Within WC, Zn2TeS (P-4m2) is found to have a volume of 23.9 Å³ per atom.

Within GW (G₀W₀@PBE), 2H-tin disulfide (P-3m1) (+1.5% isotropic strain within the (0001) plane) (remark: doubtful: the cell may not be fully relaxed) is found to have a computed band gap of 1.94 eV. Experimentally, unstrained SnS2 (hexagonal, P-3m1) has a band gap of 2.3 eV.

AgCuRu (P3m1) was studied in PET-OMat-S (machine-learned potential), where its volume equals 14.5 Å³ per atom.

Within DFT (LDA), GaAlSb₂ (P-4m2) (remark: doubtful) is found to have a mean electron mass of 0.11 electron masses.

Within DFT (r2SCAN), ferroelectric sodium nitrite (applied [010]–[100] shear of +1.5%) (remark: doubtful) is found to have a shortest distance from Na to its first shell of neighbours of 2.421 Å.

Within HSE06@PBE, GaAl₂PAs₂ (I-4m2) is found to have a computed band gap of 2.05 eV.

Within DFT (PBE), cubic niobium carbide (external pressure of 2.5 GPa) (remark: without LO-TO splitting) is found to have a top optical phonon of 519 cm⁻¹. In the lab, NbC (Fm-3m) at ambient pressure shows a zone-centre TO phonon of 17 THz, or 567 cm⁻¹ (zone-centre optical mode, TO and LO not distinguished).

Within PET-OMAD-S (machine-learned potential), NaCl-type scandium antimonide (external pressure of 1.5 GPa) is found to have a shear modulus (Hill average) of 38.11 GPa, a Young's modulus (Hill average) of 98.11 GPa, an elastic constant C11 of 185.8 GPa, an elastic constant C12 of 22.42 GPa, an elastic constant C44 of 21.58 GPa and a Poisson's ratio (Hill average) of 0.287.

Within DFT (LDA), TiWN₂ (P-6m2) is found to have a computed band gap of 0.00 eV.

Within HSEsol, Cs2TeI6 (Fm-3m) is found to have a computed smallest direct gap of 2.263 eV.

Within PBE0@PBE, cesium silver bismuth chloride double perovskite is found to have a computed band gap of 3.62 eV. As measured, it has a band gap of 2.77 eV (elpasolite (double perovskite), powder, indirect).

nickel antimony sulfide (P2₁3) was studied in DFT (PBEsol) (remark: without LO-TO splitting), where its top optical phonon equals 289 cm⁻¹.

AlBN₂ (Cm) (-0.5% isotropic strain within the (001) plane) was studied in rev-vdW-DF2, where its shear modulus (Hill average) equals 94.96 GPa, its Young's modulus (Hill average) equals 249.4 GPa, its energy relative to the unstrained cell equals 0.777 meV/atom, its mean in-plane stress, positive in tension equals -2.616 GPa and its Poisson's ratio (Hill average) equals 0.313.

NaSnSi (P4/nmm) was studied in DFT (r2SCAN), where its volume equals 26.5 Å³ per atom.

Within PW91, Hf₂ZrCN₂ (P-3m1) is found to have a density of states within about 0.2 eV of the Fermi level of 0.275 states/eV per atom.

nickel disilicide (Fm-3m) (external pressure of 6 GPa) was studied in DFT (PBEsol) (remark: without LO-TO splitting), where its top optical phonon equals 353 cm⁻¹.